Simulation summary

Crystal  Symmetry  System  Method  Remark  Result
YInO3  Pnma  -  PBEsol  -  electron band mass 0.38 m₀
tetragonal Mg2AgGaSe4(100) slab  I-42m  8.9-Å-thick slab  HSE06  -  EA 4.49 eV
tetragonal ordered Hf0.4Zr0.6N  I4/mmm  -  HSE06  doubtful: it includes the strain energy of another functional's geometry  enthalpy of formation -1.82 eV per atom
hexagonal Mg3Y3Au2Ga  P-62m  neutral gold antisite on the yttrium site, supercell size: 27 atoms, reference: pure elements  r2SCAN+SOC  doubtful: it includes the strain energy of another functional's geometry  defect formation energy 1.48 eV
orthorhombic BaLaAuTe3  Cmcm  cobalt substituting for gold, 1/6 substitution  r2SCAN+rVV10  doubtful: it includes the strain energy of another functional's geometry  energy of substitution 0.59 eV
Mg4Pt2GaSi  P-6m2  -  MACE-MPA-0 (machine-learned potential)  -  GH 51.67 GPa; Hill-averaged Young's modulus 131.3 GPa; elastic stiffness c11 179.7 GPa; elastic stiffness c12 93.64 GPa; elastic stiffness c13 33.90 GPa; elastic stiffness c33 183.1 GPa
orthorhombic NbW3Se8  Imm2  iron substituting for tungsten (site 1 of 2), 1/6 substitution  HSE06  doubtful: it includes the strain energy of another functional's geometry  energy of substitution 1.90 eV
Ta2CN  P-3m1  neutral Ta vacancy (next to 3 C and 3 N), 32-atom cell, from the pure elements  PBEsol  -  defect formation energy 3.79 eV
PdTeI  P42/mmc  (001) surface, 8.4 Å film  LDA  -  density of states within about 0.2 eV of the Fermi energy 0.661 states/eV per atom
orthorhombic Ba2GaAsP  Pmmn  neutral gallium antisite on the arsenic site, supercell size: 30 atoms, reference: pure elements  LDA  doubtful: it includes the strain energy of another functional's geometry  defect formation energy 2.03 eV
A15 V3Sb  Pm-3n  Ga substituting for Sb, 1 in 8  r2SCAN  -  unit cell dimension a 4.890 Å; ⟨dNN⟩ (dopant site, 12-fold coordination) 2.678 Å; volumetric strain based on volume per atom -0.926 %
KV5S8  C2/m  neutral V vacancy (site 3 of 3), 28-atom cell  PBEsol  -  density of states within about 0.4 eV of the Fermi energy 0.578 states/eV per atom; net magnetic moment of the simulation cell (spin only) 0.000 Bohr magnetons; maximum local spin moment 0.000 Bohr magnetons
monoclinic MgAg2SiSSe3  Cm  gold substituting for silver, 1/8 substitution  PBEsol  -  computed largest gap near EF 0.897 eV; computed energy gap between occupied and unoccupied states 0.897 eV
orthorhombic TiW2NbO8  Cmm2  -  PBEsol  -  Debye temperature from elastic wave velocities 550.2 K
Ag2Cu7  P-31m  -  EAM (force field)  -  lowest q = 0 optical phonon frequency ν_opt (minus sign if imaginary) 58.12 1/cm
cubic LaYAg2(110) slab  Fm-3m  10.4-Å-thick slab  r2SCAN  -  computed band gap Eg 0.00 eV